{"formula": "tetragonal NH₄AgWS₄", "sg": "I4̄, no. 82", "xc": "r2SCAN+rVV10", "electrons per atom (filled shells, Ag 4d)": 9.7, "band centre from the valence band top (filled shells, Ag 4d) [eV]": -3.62, "electrons per atom (filled shells, W 5d)": 4.2, "band centre from the valence band top (filled shells, W 5d) [eV]": -3.31, "electrons per atom (filled shells, N 2p)": 4.2, "band centre from the valence band top (filled shells, N 2p) [eV]": -9.21}
{"formula": "orthorhombic SrSe₂", "sg": "Pnma, no. 62", "xc": "r2SCAN+rVV10", "electrons per atom (filled shells, Se 4p)": 4.7, "band centre from the valence band top (filled shells, Se 4p) [eV]": -2.26}
{"formula": "orthorhombic ZrFeGe₃", "sg": "Pbcm, no. 57", "xc": "r2SCAN", "electrons per atom (filled shells, Zr 4d)": 3.2, "band centre from the Fermi level (filled shells, Zr 4d) [eV]": -2.38, "electrons per atom (filled shells, Fe 3d)": 6.8, "band centre from the Fermi level (filled shells, Fe 3d) [eV]": -2.74, "electrons per atom (filled shells, Ge 4s)": 1.4, "band centre from the Fermi level (filled shells, Ge 4s) [eV]": -8.67}
{"formula": "monoclinic BaTe₄O₉", "sg": "C2/c, no. 15", "xc": "r2SCAN", "electrons per atom (filled shells, O 2p)": 5.0, "band centre from the valence band top (filled shells, O 2p) [eV]": -2.72}
{"formula": "DyPtBi", "sg": "F-43m", "xc": "r2SCAN", "electrons per atom (filled shells, Bi 6p)": 3.5, "band centre from the Fermi level (filled shells, Bi 6p) [eV]": -3.43}
{"formula": "monoclinic Rb₂Sm₂PaTe₆", "sg": "C2/m, no. 12", "xc": "r2SCAN+rVV10", "electrons per atom (filled shells, Te 5s)": 1.7, "band centre from the valence band top (filled shells, Te 5s) [eV]": -10.76, "electrons per atom (filled shells, Te 5p)": 4.6, "band centre from the valence band top (filled shells, Te 5p) [eV]": -2.37}
{"formula": "monoclinic SnGe₂Se₃", "sg": "P2₁/m, no. 11", "xc": "r2SCAN+rVV10", "electrons per atom (filled shells, Se 4p)": 4.4, "band centre from the valence band top (filled shells, Se 4p) [eV]": -3.22}
{"formula": "Hf2Mo3Si4", "sg": "P21/c", "xc": "r2SCAN", "electrons per atom (filled shells, Hf 5d)": 3.2, "band centre from the Fermi level (filled shells, Hf 5d) [eV]": -3.23, "electrons per atom (filled shells, Mo 4d)": 5.5, "band centre from the Fermi level (filled shells, Mo 4d) [eV]": -3.03, "electrons per atom (filled shells, Si 3p)": 2.8, "band centre from the Fermi level (filled shells, Si 3p) [eV]": -4.30}
{"formula": "hexagonal Zr₆IrAl₂", "sg": "P6̄2m, no. 189", "xc": "r2SCAN", "electrons per atom (filled shells, Zr 4d)": 3.0, "band centre from the Fermi level (filled shells, Zr 4d) [eV]": -1.56, "electrons per atom (filled shells, Ir 5d)": 7.9, "band centre from the Fermi level (filled shells, Ir 5d) [eV]": -3.42, "electrons per atom (filled shells, Al 3p)": 2.4, "band centre from the Fermi level (filled shells, Al 3p) [eV]": -1.91}
{"formula": "monoclinic Au₅AlSn₂", "sg": "C2/m, no. 12", "xc": "r2SCAN", "electrons per atom (filled shells, Sn 5p)": 2.6, "band centre from the Fermi level (filled shells, Sn 5p) [eV]": -3.73}
{"formula": "rhombohedral Rb₃B₆O₁₀Cl", "sg": "R3m, no. 160", "xc": "r2SCAN", "electrons per atom (filled shells, Cl 3p)": 5.8, "band centre from the valence band top (filled shells, Cl 3p) [eV]": -0.16}
{"formula": "Th(HPO3)2", "sg": "P-3m1", "xc": "r2SCAN+rVV10", "electrons per atom (filled shells, P 3p)": 1.4, "band centre from the valence band top (filled shells, P 3p) [eV]": -4.92, "electrons per atom (filled shells, O 2p)": 4.9, "band centre from the valence band top (filled shells, O 2p) [eV]": -2.33}
{"formula": "Y3Fe2", "sg": "P4/mbm", "xc": "r2SCAN", "electrons per atom (filled shells, Y 4d)": 2.1, "band centre from the Fermi level (filled shells, Y 4d) [eV]": -1.50, "electrons per atom (filled shells, Fe 3d)": 6.7, "band centre from the Fermi level (filled shells, Fe 3d) [eV]": -2.48}
{"formula": "rhombohedral SrYBi₂", "sg": "R3̄m, no. 166", "xc": "r2SCAN+rVV10", "electrons per atom (filled shells, Y 4d)": 1.9, "electrons per atom (filled shells, Bi 6s)": 1.7, "band centre from the Fermi level (filled shells, Bi 6s) [eV]": -9.89, "electrons per atom (filled shells, Bi 6p)": 4.1, "band centre from the Fermi level (filled shells, Bi 6p) [eV]": -1.23}
{"formula": "tetragonal NbPd₃Pt₄", "sg": "I4/mmm, no. 139", "xc": "r2SCAN", "electrons per atom (filled shells, Nb 4d)": 3.9, "band centre from the Fermi level (filled shells, Nb 4d) [eV]": -3.85, "electrons per atom (filled shells, Pd 4d)": 9.3, "band centre from the Fermi level (filled shells, Pd 4d) [eV]": -2.90, "electrons per atom (filled shells, Pt 5d)": 8.9, "band centre from the Fermi level (filled shells, Pt 5d) [eV]": -3.48}
{"formula": "cubic LiBa₄Bi₃O₁₂", "sg": "Im3̄m, no. 229", "xc": "r2SCAN", "electrons per atom (filled shells, O 2p)": 5.1, "band centre from the valence band top (filled shells, O 2p) [eV]": -1.52}